Si hopping along CH2(for O)-Si⁴⁺-O at a Si(001)/SiO2 interface, model A (around 7: Si-O-Si 131° and 134°) | HSE06 (VASP, on relaxed structures) | E_f (relative to the atom in c-Si): 4.78 eV | energy difference for the hop (final minus initial): -1.33 eV